First-principles data

B2 CoGa(110), 8.2-Å-thick slab | PBE | mean nearest-neighbour distance 2.457 angstrom | film thickness t from the outermost nuclear positions 6.488 angstrom | shortest interatomic distance 2.418 angstrom
orthorhombic MnP(100) (Pnma, No. 62), 5.1-Å-thick slab | PBEsol | mean nearest-neighbour distance 2.271 angstrom | film thickness t from the outermost nuclear positions 4.444 angstrom | shortest interatomic distance 2.257 angstrom
wurtzite SeZn(10-10) (P6_3mc, No. 186), 6.9-Å-thick slab | r²SCAN | mean nearest-neighbour distance 2.375 angstrom | film thickness t from the outermost nuclear positions 5.045 angstrom | shortest interatomic distance 2.333 angstrom
trigonal Ga2SeTe (P-3m1, No. 164), nanosheet, 3 layers thick | PBE+D3(BJ) | mean nearest-neighbour distance 2.513 angstrom | distance between the outermost atomic planes 21.17 angstrom | average interlayer distance d 8.131 angstrom